DFT results

Calculations on Mn₃Co₄Pt₃ (space group P3m1) with PBEsol (remark: doubtful: the run may have ended in a false, metastable or unconverged electronic or spin state) yield an average DOS within approximately ±0.2 eV of the Fermi level of 1.117 states/eV per atom, a spin polarization P close to the Fermi level of -21.37 % and a maximum spin magnetic moment on a single atom of 1.871 μ_B.
With r2SCAN, we obtain for ScRh4In3 (space group R-3m) (remark: doubtful: the average over energy may be far from the value at the Fermi level itself, and can even change the other way) an average DOS within approximately ±0.2 eV of the Fermi level of 0.485 states/eV per atom.
Calculations on Pb₂CaNSb (space group P4/mmm) with vdW-DF-C09 yield an average DOS within approximately ±0.2 eV of the Fermi level of 0.386 states/eV per atom.
With r2SCAN-L, we obtain for ordered MnCo₂Si₀.₅Ge₀.₅ (space group P4/mmm) an average DOS within approximately ±0.2 eV of the Fermi level of 0.300 states/eV per atom, a spin polarization P close to the Fermi level of 99.67 % and a maximum spin magnetic moment on a single atom of 3.154 μ_B.
With r2SCAN, we obtain for SrLaPt₂P₂ (space group P3̄m1) (-1% biaxial strain in the (0001) plane) an average DOS within approximately ±0.2 eV of the Fermi level of 0.220 states/eV per atom, a strain-induced change in total energy of 3.901 meV per atom and a mean in-plane stress (negative in compression) of -2.806 GPa.
Calculations on B2 TiPd with PBEsol yield an average DOS within approximately ±0.2 eV of the Fermi level of 1.544 states/eV per atom and a mean Fermi velocity ⟨v_F⟩ of 3.578 10⁵ m/s.
With HSE06, we obtain for Ca2PdCuP2 (space group P-6m2) (+2% biaxial strain in the (0001) plane, other dimensions held) an average DOS within approximately ±0.2 eV of the Fermi level of 0.147 states/eV per atom.
With MS-B86bl, we obtain for YCuO₃ (space group R3̄c) an average DOS within approximately ±0.2 eV of the Fermi level of 0.230 states/eV per atom.